DFT results

Task: estimate the transition-state theory on r2SCAN+rVV10 (no better than guessing on published processes) result for the initial uptake of bis(ethylcyclopentadienyl)ruthenium after the inhibitor hexanethiol (100 Pa; a full layer wherever it stays) on clean TiN(100) slab versus an a-Si3N4 slab with mixed termination (4.3 NH2 + 4.3 NH per nm²) (precursor partial pressure 10 Pa) (remark: this method missed its lab check on sticking probabilities; first steps on ideal surfaces, not a film's selectivity; one patch of a glass that a learned potential made; the slab has a lower form; this approach missed its lab check on selectivity; uptake on Si3N4 is rough; uptake on TiN(100) may be too low).
Answer: log10 of the uptake rate ratio, TiN(100) versus Si3N4, 150 °C -57.5, log10 of the uptake rate ratio, TiN(100) versus Si3N4, 250 °C -46.4 and log10 of the uptake rate ratio, TiN(100) versus Si3N4, 350 °C -38.9